DFT results

HSE06 predicts that the (10-10) surface of LaScNi2Ga2 [P-3m1] (7.4 Å film) (remark: doubtful: the cells may differ in a second way, such as a distortion that only some of them made, so their differences needn't come from the stated change) has a density of states within about 0.2 eV of the Fermi level of 0.481 states/eV per atom.
HSE06 predicts that a (101) film of AuCu8 (about 10 Å thick ({311} on the underlying cubic axes), with Pd for the outermost Cu) has a density of states within about 0.2 eV of the Fermi level of 0.254 states/eV per atom.
PBEsol predicts that the (100) surface of MgHf2Ni2 [P4/mbm] (10.8 Å film) has a density of states within about 0.2 eV of the Fermi level of 0.824 states/eV per atom.
r2SCAN+SOC predicts that In2B2As3Sb [#8] has a density of states within about 0.2 eV of the Fermi level of 0.105 states/eV per atom.
HSE06 predicts that the (001) AgAuTe surface [#12] (slab thickness = 22.2 Å) has a density of states within about 0.2 eV of the Fermi level of 0.099 states/eV per atom.
PBEsol predicts that the (11-20) Sc2SnN surface [#194] (slab thickness = 6.5 Å) has a density of states within about 0.2 eV of the Fermi level of 0.753 states/eV per atom.
HSE06 predicts that the (11-20) surface of Hf2VCN2 [P3m1] (6.3 Å film) has a density of states within about 0.2 eV of the Fermi level of 0.309 states/eV per atom.
PBEsol predicts that the (10-10) Y3Pt2AgIn3 surface [#189] (slab thickness = 13.3 Å) has a density of states within about 0.2 eV of the Fermi level of 0.670 states/eV per atom.
LDA gives the (101) HfCuGe2 surface [#129] (slab thickness = 6.9 Å) a density of states within about 0.2 eV of the Fermi level of 0.642 states/eV per atom.
mBEEF predicts that Ag4In [#166] (remark: doubtful) has a density of states within about 0.2 eV of the Fermi level of 0.318 states/eV per atom.
PBEsol predicts that a (001) slab of Ir2Rh (t ≈ 11 Å, outermost Rh atoms replaced with Co) has a density of states within about 0.2 eV of the Fermi level of 1.300 states/eV per atom, a spin polarisation near the Fermi level of -10.40 % and a largest spin moment on one atom of 1.081 μB.
HSE12s predicts that the (001) Ag2Cu5 surface [#139] (slab thickness = 11.9 Å) has a density of states within about 0.2 eV of the Fermi level of 0.212 states/eV per atom.